Computed values

r2SCAN run on Σ43 (556)[1-10] symmetric tilt grain boundary in bcc W (remark: this method missed its lab check) finished: GB energy = 2.676 J m-2, excess volume per unit area = 0.30 Å
PBEsol run on Σ79 (10 7 3)[-111] symmetric tilt grain boundary in fcc Cu (remark: the same calculation in r2SCAN missed its lab check) finished: GB energy = 1.024 J m-2
RPBE run on fcc Ag grain boundary (Σ13, symmetric tilt, rotation axis [001], GB plane (320)) (remark: the same calculation in r2SCAN missed its lab check) finished: GB energy = 0.389 J m-2
RPBE run on Σ3 [1-10] asymmetric tilt grain boundary joining the (55-1) and (117) planes in rocksalt HfN (remark: not checked against measurements) finished: GB energy = 0.965 J m-2
r2SCAN run on Σ25 (534)[11-2] symmetric tilt grain boundary in diamond-cubic Si (remark: not checked against measurements) finished: GB energy = 0.846 J m-2, excess volume per unit area = 0.11 Å
RPBE run on 33° asymmetric boundary in hcp ruthenium where an (-1 -4 5 14) plane meets an (-1 -5 6 13) plane (remark: not checked against measurements) finished: GB energy = 2.04 J m-2
r2SCAN run on Σ55 (756)[11-2] symmetric tilt grain boundary in bcc Mo (remark: this method missed its lab check) finished: GB energy = 2.116 J m-2, excess volume per unit area = 0.23 Å
r2SCAN run on Σ57 (871)[-111] symmetric tilt grain boundary in fcc Al (remark: this method missed its lab check; may depend on the cell's size) finished: GB energy = 0.471 J m-2, excess volume per unit area = 0.26 Å